First-principles data

Q: What does PBEsol on HSE06 geometries give for a regular Si-Si bond with added H (charge 0; spin moment 1 μB; 0.5 Å into the Si from the interface; nearest its centre are Si at 0.7 Å, O at 1.3 Å and O at 1.9 Å) in a stack of Si(001)–SiO2 interface model 3 (remark: atoms' shifts narrowly missed their lab check; one small model of the interface; the passivant doesn't stay bonded at the defect; the named bond stays whole, and another breaks)?
A: The defect-induced initial-state Si 2p CLS of a single atom at 4.4 Å from the centre of the defect is 0.00 eV, the defect-induced Si 2p XPS binding energy shift in the initial-state approximation, averaged over 2 atoms located 4.5 Å from the center of the defect is 0.04 eV, the defect-induced O 1s XPS binding energy shift in the initial-state approximation, averaged over 2 atoms located 5.2 Å from the center of the defect is 0.01 eV, the defect-induced initial-state O 1s CLS of a single atom at 5.4 Å from the centre of the defect is -0.19 eV, the defect-induced initial-state Si 2p CLS of a single atom at 6.0 Å from the centre of the defect is 0.12 eV and the defect-induced initial-state O 1s CLS of a single atom at 6.2 Å from the centre of the defect is 0.20 eV.

Task: estimate the PBEsol on HSE06 geometries result for a Si dangling bond (backed by three Si) (charge 0; spin moment 1 μB; 0.5 Å into the Si from the Si/SiO2 interface at the channel's lower face; nearest its centre are Si at 0.0 Å, Si at 2.3 Å and Si at 2.3 Å) in a stack of HfO2/nitrided-SiO2 gate stack on Si(001) (remark: atoms' shifts narrowly missed their lab check; one small model of the interface).
Answer: defect-induced initial-state Si 2p CLS of a single atom at 0.0 Å from the centre of the defect 0.26 eV, defect-induced Si 2p XPS binding energy shift in the initial-state approximation, averaged over 2 atoms located 2.3 Å from the center of the defect 0.04 eV, defect-induced initial-state Si 2p CLS of a single atom at 2.4 Å from the centre of the defect 0.08 eV, defect-induced Si 2p XPS binding energy shift in the initial-state approximation, averaged over 2 atoms located 3.4 Å from the center of the defect 0.03 eV, defect-induced O 1s XPS binding energy shift in the initial-state approximation, averaged over 2 atoms located 3.4 Å from the center of the defect 0.00 eV and defect-induced O 1s XPS binding energy shift in the initial-state approximation, averaged over 2 atoms located 3.5 Å from the center of the defect 0.03 eV